First-principles data

With DFT-PBEsol, we obtain for the (11-20) surface of Zr2TaMoC4 (R3m) (6.4 Å film) a surface energy of 3.17 J/m². With OFR2, we obtain for the (10-10) surface plane of hexagonal ZnTi3N (P6_3/mmc) (19.6 Å thin film) (remark: doubtful: it includes the strain energy of another functional's geometry) a surface energy of 2.10 J/m².